Computed values

Within PET-OMat-S (machine-learned potential), VMo2C2 in R-3m is found to have an elastic constant C44 of 94.09 GPa, a Poisson's ratio (Hill average) of 0.308, a longitudinal speed of sound in a polycrystal of 7.219 km/s, a transverse speed of sound in a polycrystal of 3.801 km/s and an elastic Debye temperature of 566.7 K.
manganese aluminum in Pm-3m (-1.6% biaxial strain parallel to (110)) was studied in MACE-MPA-0 (machine-learned potential) (remark: without LO-TO splitting), where its top optical phonon equals 290 cm⁻¹.
Within HSE06 hybrid DFT, TlKSi in P-6m2 (remark: doubtful: it includes the strain energy of another functional's geometry) is found to have an energy of formation of 0.12 eV per atom.
Within r²SCANh, HgAg2GeS2Se2 in C2 is found to have a calculated band gap of 0.89 eV.
Within WC, CaSrSb in I4/mmm (remark: doubtful: the gap is so narrow that the bands may be crossed or inverted) is found to have a calculated band gap of 0.10 eV.
GaCs3F6 in P-1 was studied in WC (remark: doubtful), where its hole mass (harmonic mean over directions) equals 4.259 m_e.
CdZn2HgSSe3 in Cm was studied in Stillinger-Weber (force field), where its transverse speed of sound in a polycrystal equals 2.171 km/s and its elastic Debye temperature equals 248.8 K.
Within LDA (VWN), Ga2InAgLa in Imm2 is found to have a calculated band gap of 0.00 eV.
As measured, GaAs (phase not stated) has a band gap of 1.43 eV (low-temperature grown). gallium arsenide in P63mc (in the InAs lattice) was studied in HSE06 hybrid DFT, where its calculated band gap equals 0.00 eV.
Within HSE06 hybrid DFT, MgLuNi2P2 in P-3m1 is found to have an energy of formation of -0.98 eV per atom.
Within SCAN+rVV10, ZrHfCa2SbP3 in Pm (under 2 GPa pressure) is found to have a density of states within about 0.2 eV of the Fermi level of 0.156 states/eV per atom.
FePt2Ni in P4/mmm was studied in HSE06 hybrid DFT, where its net moment equals 1.41 μB per atom.
ThCdK2Te2S2 in P2/m was studied in DFT (PBEsol), where its hole mass (harmonic mean over directions) equals 0.416 m_e, its shear modulus (Hill average) equals 13.61 GPa, its Young's modulus (Hill average) equals 35.53 GPa, its highest zone-centre vibration of the computed cell equals 248.8 cm⁻¹, its Poisson's ratio (Hill average) equals 0.305 and its longitudinal speed of sound in a polycrystal equals 3.134 km/s.
Within Stillinger-Weber (force field), ordered Cd0.25Hg0.75Te in R3m (under 1 GPa pressure) (remark: without LO-TO splitting) is found to have a top optical phonon of 202 cm⁻¹.
Within DFT-LDA, SrVZnF6 in P312 is found to have a net moment of 0.33 μB per atom.
Within vdW-DF3-opt1, Al4PN2Sb in Pm is found to have an energy of formation of -0.74 eV per atom.
Ga3In2As4Sb in Cm (in the In2Al3As4Sb lattice) was studied in MACE-MPA-0 (machine-learned potential) (remark: without LO-TO splitting), where its top optical phonon equals 241 cm⁻¹.
Rb2MnI4 in I4/mmm was studied in HSE06 hybrid DFT, where its net moment equals 0.00 μB per atom.
ordered GeS0.5Se1.5 in P-1 was studied in rVV10, where its lowest optical phonon at the zone centre (negative if imaginary) equals 58.39 cm⁻¹.
Within HSE06 hybrid DFT, Y4N2Br5Cl in Cm is found to have a volume of 27.7 Å³ per atom.
Within r2SCAN meta-GGA, BiPt4Sc4Sb3 in P-43m is found to have a longitudinal speed of sound in a polycrystal of 4.487 km/s, a transverse speed of sound in a polycrystal of 2.419 km/s and an elastic Debye temperature of 288.1 K.
Ga5AlN6 in P3m1 was studied in r2SCAN meta-GGA, where its lattice constant a equals 3.165 Å, its lattice constant c equals 15.51 Å, its density equals 5.671 g/cm³ and its mean distance to the nearest neighbour equals 1.931 Å.
CdMgSeTe in R3m (under 4 GPa pressure) was studied in PBEsol on HSE06 bands+SOC (remark: doubtful), where its electron mobility at 300 K (mean over directions) equals 468.8 cm²/(V s), its electron mobility at 300 K (in the basal plane) equals 456.2 cm²/(V s), its electron mobility at 300 K (along c) equals 493.9 cm²/(V s), its hole mobility at 300 K (mean over directions) equals 107.9 cm²/(V s), its hole mobility at 300 K (in the basal plane) equals 153.9 cm²/(V s) and its hole mobility at 300 K (along c) equals 15.98 cm²/(V s).
Mg3Zn4S5Se2 in R3m (+1.2% shear strain between [0001] and [11-20]) was studied in HSE06 hybrid DFT, where its calculated band gap equals 2.95 eV.
Within OFR2, SnIrNb6 in Pm-3 is found to have an energy of formation of -0.29 eV per atom.
ZnIn2GeO6 in R-3 was studied in DFT-LDA (remark: doubtful: it includes the strain energy of another functional's geometry), where its energy of formation equals -1.86 eV per atom.
Mn8BC3 in P422 was studied in r2SCAN meta-GGA, where its volume equals 8.4 Å³ per atom.
Within HSE06 hybrid DFT, AlLa in P21/m is found to have a density of states within about 0.4 eV of the Fermi level of 0.811 states/eV per atom and a highest zone-centre vibration of the computed cell of 319.2 cm⁻¹.
IrScMgGe in F-43m was studied in MS0 (remark: doubtful: the gap is so narrow that the bands may be inverted), where its hole mass (harmonic mean over directions) equals 0.362 m_e.
ScAuGaAl4 in P4/mmm was studied in PET-MAD-S 1.6 (machine-learned potential), where its lowest optical phonon at the zone centre (negative if imaginary) equals 89.04 cm⁻¹.
Cu2La2Mg2Si3Ge in C2 (in the Mg2La2Ag2Si3Ge lattice) was studied in r2SCAN meta-GGA, where its density of states within about 0.2 eV of the Fermi level equals 0.419 states/eV per atom.
AlRu3NbTi in Amm2 was studied in r²SCAN+SOC (remark: doubtful: it includes the strain energy of another functional's geometry), where its energy of formation equals -0.73 eV per atom.